Simulation summary

Task: estimate the SevenNet-l3i5 (machine-learned potential) result for Co2PtNi2 (R3m) (+2.4% biaxial strain in the (11-20) plane).
Answer: volume 12.5 Å³ per atom

Q: What does rigid-ion Morse (force field) give for SrAl2SnO6 (P4/mmm, no. 123)?
A: The volume is 10.4 Å³ per atom.

Q: What does SCAN give for PtAu (R-3m)?
A: The calculated band gap is 0.00 eV.
In experiments on Au0.5Pt0.5 (alloy), the band gap is 0 eV (metallic, no gap).

Q: What does DFT-PBEsol give for HgAl3 (P-6m2, no. 187)?
A: The lowest optical phonon at the zone centre (negative if imaginary) is 42.75 cm⁻¹.